First-principles data

crystal, case, functional, remark, transition-state energy relative to the separated reactants [eV], activation energy Ea referenced to the adsorbed state [eV]
amorphous HfO₂ surface with 6.7 F atoms per nm², "reaction [C2H6N]* + MoO2Cl2 → Cl* + [C2H6N]MoO2Cl at a full inhibitor layer of (dimethylamino)trimethylsilane (bound by SiMe3(NMe2) + F* → C2H6N* + SiC3H9F; 2.5 per nm²), less one molecule per cell,, 1.19 nm² cell", r2SCAN+rVV10, not checked against measurements; one patch of a glass that a learned potential made; the slab has a lower form, 0.74, 2.17